Computed values

## GST124 (R3m), 2D slab, layer number N = 1
DFT-HSE06 results
remark: doubtful
VBM depth below vacuum: 4.79 eV

## Zn3STe2 (Cm), (010) surface, 18.9 Å film
HSE06@PBE results
VBM depth below vacuum: 5.63 eV